{"compound": "6-atom copper nucleus on clean TiN(111) (Ti-terminated)", "system": "most favorable adsorption geometry found, cluster unreacted with the surface", "method": "GGA-PBEsol", "remark": "the same calculation in r2SCAN+rVV10 missed its lab check; a larger cell may hold a lower, longer shape; the slab's magnetism may be an artefact", "energy per atom above the bulk-metal reference [eV]": -0.06, "binding energy per atom relative to free atoms (positive = bound) [eV]": 4.13, "energy to split into supported clusters of 4 and 2 atoms [eV]": 0.56, "energy to split into supported clusters of 3 and 3 atoms [eV]": 0.51}
{"compound": "Ir_4 on clean monoclinic HfO₂(1̄11)", "system": "most favorable adsorption geometry found, cluster unreacted with the surface", "method": "GGA-PBEsol", "remark": "the same calculation in r2SCAN+rVV10 missed its lab check", "energy per atom above the bulk-metal reference [eV]": 2.71, "binding energy per atom relative to free atoms (positive = bound) [eV]": 5.66}
{"compound": "cluster of 3 Mo atoms on the 2×1-reconstructed Si(100) surface with one Cl adsorbed on each dimer atom", "system": "lowest-energy configuration found, surface reaction allowed", "method": "r2SCAN+rVV10", "remark": "this method missed its lab check; it reacts with the surface, and a lower structure may well be missing", "energy per atom above the bulk-metal reference [eV]": 1.65, "binding energy per atom relative to free atoms (positive = bound) [eV]": 4.34}
{"compound": "a 3-atom Au cluster on a free monolayer of MoS2, with one top S in 16 missing", "system": "lowest form found, unreacted with the surface", "method": "r2SCAN+rVV10", "remark": "this method missed its lab check", "energy per atom above the bulk-metal reference [eV]": 1.03, "binding energy per atom relative to free atoms (positive = bound) [eV]": 2.79}
{"compound": "a 5-atom Mo cluster on α-cristobalite SiO2(101) with 2.4 OSiMe3 and 2.4 OH per nm²", "system": "lowest form found, unreacted with the surface", "method": "GGA-PBEsol", "remark": "the same calculation in r2SCAN+rVV10 missed its lab check; may include a change of the surface itself; an atom lies within the surface; rests on an intact structure that is metastable against reacting with the surface", "energy per atom above the bulk-metal reference [eV]": 3.24, "binding energy per atom relative to free atoms (positive = bound) [eV]": 3.88, "energy to split into supported clusters of 3 and 2 atoms [eV]": 5.29}